Computed values

According to HSE12s, Zr2CuAl (space group I4/mmm) has a computed band gap of 0.0 eV. According to r²SCAN, NiAg5 (space group Cmmm) (ε_biax = -0.75% in the (001) plane) has a density of states within about 0.2 eV of the Fermi level of 0.361 states/eV per atom, an energy relative to the unstrained cell of 0.491 meV/atom and a mean in-plane stress, positive in tension of -0.656 GPa. According to r²SCAN, Ca3TaN3 (space group Cmcm) (remark: doubtful) has a hole mass (harmonic mean over directions) of 0.534 m_e. At the r²SCAN level, Mn3NiAs (space group P-4m2) shows a volume of 19 Å³ per atom. According to PET-OMat-S (machine-learned potential), Mg6LaSc (space group P4/mmm) has a shear modulus (Hill average) of 25.03 GPa, a Young's modulus (Hill average) of 61.24 GPa, an elastic constant C11 of 82.02 GPa, an elastic constant C12 of 2.07 GPa, an elastic constant C13 of 27.65 GPa and an elastic constant C33 of 53.17 GPa. According to PBEsol, SrNiSi3 (space group Fmm2) has a volume of 17 Å³ per atom. According to PET-OMat-S (machine-learned potential), TiCo2Ge (space group Fm-3m) (ε_biax = +1% in the (110) plane) has a volume of 13 Å³ per atom. According to HSE06, LaAgNiZn (space group R3m) has a formation energy of -0.3 eV per atom. At the r²SCAN level, Pt4Sn3SiS4 (space group P1) shows a density of 9.532 g/cm³, a mean distance to the nearest neighbour of 2.431 Å, a lattice constant a of 6.061 Å, a lattice constant b of 6.087 Å, a lattice constant c of 6.105 Å and a mean distance from Si to its 4 nearest neighbours of 2.391 Å. According to HISS, GaAl5P5As (space group Cm) (+2% biaxial strain in the (001) plane) has a computed band gap of 2.4 eV. According to r²SCAN, W2RuCu (space group Cmmm) has a volume of 14 Å³ per atom. According to HISS, SrSc2HfO6 (space group R3) has a volume of 13 Å³ per atom. At the optB88-vdW level, hexagonal close-packed iridium (ε_biax = +3.6% in the (11-20) plane) (remark: without LO-TO splitting) shows a highest zone-center phonon of 153 cm⁻¹. At the r²SCAN level, Cs2PtF4Cl2 (space group I4/mmm) (uniaxial [001] strain of -1%) shows a lattice constant a of 7.065 Å, a lattice constant c of 8.226 Å, a density of 4.917 g/cm³, a mean distance to the nearest neighbour of 2.331 Å, a shortest distance from Cl to its first shell of neighbours of 2.316 Å and a longest distance from Cl to its first shell of neighbours of 2.316 Å. At the PBEsol level, AgAu5Sn2 (space group I4/mmm) shows a bulk modulus of 123 GPa. At the PBEsol level, ZrTi4NbN6 (space group P3m1) shows a density of states within about 0.4 eV of the Fermi level of 0.412 states/eV per atom, a shear modulus (Hill average) of 178.5 GPa, a Young's modulus (Hill average) of 446.2 GPa, an elastic constant C11 of 511.6 GPa, an elastic constant C12 of 162.4 GPa and an elastic constant C13 of 209.1 GPa. According to PET-OMAD-S (machine-learned potential), Ga3P2As (space group P3m1) (ε_biax = -2.25% in the (0001) plane) has an energy relative to the unstrained cell of 11.56 meV/atom and a mean in-plane stress, positive in tension of -4.070 GPa. At the PBEsol level, FrRb3Br4 (space group Cmmm) shows an electron effective mass of 0.35 electron masses. According to PBEsol, Zr2Ta3Nb3O12 (space group P1) has a volume of 14 Å³ per atom. At the HSE06 level, KSePS (space group Cc) shows an electron effective mass of 1.12 electron masses. At the SCAN level, GaScIn2N4 (space group Cmmm) shows a computed band gap of 1.3 eV. At the LDA (VWN) level, RhIn2 (space group P4/mmm) (on the lattice of CoIn2) shows a density of states within about 0.2 eV of the Fermi level of 0.440 states/eV per atom and a mean Fermi velocity of 7.960 10⁵ m/s. At the N12 level, Ba2PtAu (space group Amm2) (at p = 6 GPa) shows a density of states within about 0.2 eV of the Fermi level of 0.539 states/eV per atom and a mean Fermi velocity of 5.377 10⁵ m/s. At the BEEF-vdW level, CaYRu2Si2 (space group P4mm) shows a formation energy of -0.7 eV per atom. At the SCAN level, Al4PAs2Sb (space group R3m) shows a hole mass (harmonic mean over directions) of 0.275 m_e. According to LDA, Co3CuAl2 (space group P4mm) has a density of states within about 0.4 eV of the Fermi level of 0.871 states/eV per atom, a spin polarisation near the Fermi level of -33.11 % and a largest spin moment on one atom of 1.300 μB. At the LDA (VWN) level, SrInSiH (space group P3m1) shows a computed smallest direct gap of 0.919 eV. At the PBEsol+DMFT level, ScIrCoAl (space group F-43m) shows a largest lasting moment of a d shell in the paramagnet of 0.143 μB, a largest instantaneous moment of a d shell of 1.412 μB and a mass enhancement of the quasiparticles of 1.296. According to MACE-MPA-0 (machine-learned potential), Ti2TaGe2Si4 (space group C222) has a volume of 15 Å³ per atom. At the PBEsol level, La2PdCuGe2 (space group P-6m2) (at p = 1.5 GPa) shows a volume of 22 Å³ per atom. At the r²SCAN level, Ti2ZrNi (space group P4/mmm) shows a formation energy of -0.2 eV per atom. According to HSE06, Ba2Mg2Te3Se (space group Pm) (remark: doubtful: it includes the strain energy of another functional's geometry) has an energy of mixing from BaMgTe2 and BaMgSe2 in the R3m structure of 8.987 meV/atom.